Simulation summary

Formula; Symmetry; Method; Result
Y2MgBi; P4/mmm; r²SCAN+rVV10; Y-site μ_spin magnitude (incl. SOC) 0.29 Bohr magnetons
LiPuH2Cl8; P-1; r²SCAN+rVV10; Pu-site μ_spin magnitude (incl. SOC) 2.95 Bohr magnetons
Mn2ZrTaO8; Cmmm; r²SCAN+U; Mn-site μ_spin magnitude (incl. SOC) 3.08 Bohr magnetons
W2CrMn3; R-3m; r2SCAN meta-GGA; "Cr-site μ_spin magnitude (incl. SOC) 1.54 Bohr magnetons; Mn-site μ_spin magnitude (incl. SOC) 2.19 Bohr magnetons; total spin moment M_spin with spin–orbit coupling (SOC) 4.98 μB per formula unit"
K2Na2US4; C2/m; r²SCAN+rVV10; U-site μ_spin magnitude (incl. SOC) 1.77 Bohr magnetons
CeGd2TaO7; Cmcm; r²SCAN+U; "Ce-site μ_spin magnitude (incl. SOC) 0.93 Bohr magnetons; Gd-site μ_spin magnitude (incl. SOC) 6.80 Bohr magnetons"
Na3Y3PaSe8; R-3m; r²SCAN+rVV10; Pa-site μ_spin magnitude (incl. SOC) 0.87 Bohr magnetons
V3WSe8; Cm; r²SCAN+rVV10; W-site μ_spin magnitude (incl. SOC) 0.17 Bohr magnetons
Pb2Cu(PO4)2; C2/m; r²SCAN+U; Cu-site μ_spin magnitude (incl. SOC) 0.72 Bohr magnetons
Y3Au; Cmcm; r2SCAN meta-GGA; "Y-site μ_spin magnitude (incl. SOC) 0.17 Bohr magnetons; total spin moment M_spin with spin–orbit coupling (SOC) 1.46 μB per formula unit"
Mn3Ni4Sn; R-3m; r2SCAN meta-GGA; Mn-site μ_spin magnitude (incl. SOC) 3.74 Bohr magnetons
CsCdNpS3; Cmcm; r²SCAN+rVV10; Np-site μ_spin magnitude (incl. SOC) 3.54 Bohr magnetons